Calculated properties

Mg2Cd4ZnHgTe8 in Imm2, +2% biaxial strain in the (001) plane, other dimensions held by PBE -> strain energy 6.380 meV per atom, average in-plane stress (σ<sub>xx</sub> + σ<sub>yy</sub>)/2 (tensile > 0) 1.400 GPa
Cu3In5 in Pm, -1.5% biaxial strain in the (001) plane, other dimensions held by PET-OMat-S (machine-learned potential) -> strain energy 3.782 meV per atom, average in-plane stress (σ<sub>xx</sub> + σ<sub>yy</sub>)/2 (tensile > 0) -2.013 GPa
monoclinic PbGe<sub>5</sub> in P2<sub>1</sub>, #4, +2% biaxial strain in (001), no Poisson relaxation by PBEsol (remark: doubtful) -> strain energy 7.026 meV per atom
NbCoSn in F-43m, -0.75% biaxial strain in the (001) plane by PBEsol -> strain energy 2.375 meV per atom, average in-plane stress (σ<sub>xx</sub> + σ<sub>yy</sub>)/2 (tensile > 0) -2.747 GPa
wurtzite CdS, +2% biaxial strain in (0001), no Poisson relaxation by PBE -> strain energy 7.495 meV per atom, average in-plane stress (σ<sub>xx</sub> + σ<sub>yy</sub>)/2 (tensile > 0) 2.275 GPa
orthorhombic IrWO<sub>5</sub> in Amm2, #38, under biaxial strain of -0.8% in the (001) plane by MACE-MPA-0 (machine-learned potential) -> strain energy 2.555 meV per atom, average in-plane stress (σ<sub>xx</sub> + σ<sub>yy</sub>)/2 (tensile > 0) -3.805 GPa
trigonal Te in P3<sub>1</sub>21, #152, under biaxial strain of -0.8% in the (0001) plane by PET-OMat-S+D3(BJ) (machine-learned potential) -> strain energy 0.090 meV per atom, average in-plane stress (σ<sub>xx</sub> + σ<sub>yy</sub>)/2 (tensile > 0) -0.058 GPa
rhombohedral GeS in R3m, #160, uniaxial [0001] strain of +2%, laterally clamped by PBE -> strain energy 0.845 meV per atom, stress along the uniaxial loading direction (positive for tension) 0.631 GPa
monoclinic Sc<sub>2</sub>Ti<sub>2</sub>O<sub>7</sub> in C2/m, #12, uniaxial [100] strain of +1.5%, laterally clamped by rigid-ion Morse (force field) -> strain energy 1.874 meV per atom, stress along the uniaxial loading direction (positive for tension) 2.954 GPa
W4Ag3 in Fmm2, -4.5% uniaxial strain along [001] by SevenNet-l3i5 (machine-learned potential) -> strain energy 22.44 meV per atom, stress along the uniaxial loading direction (positive for tension) -8.774 GPa
Ba2PbSnO6 in P4/mmm, -0.5% biaxial strain in the (001) plane by PBEsol -> strain energy 0.765 meV per atom, average in-plane stress (σ<sub>xx</sub> + σ<sub>yy</sub>)/2 (tensile > 0) -1.486 GPa
Ba2CaWS6 in I4/m, -1% biaxial strain in the (001) plane by PBE -> strain energy 1.466 meV per atom, average in-plane stress (σ<sub>xx</sub> + σ<sub>yy</sub>)/2 (tensile > 0) -0.927 GPa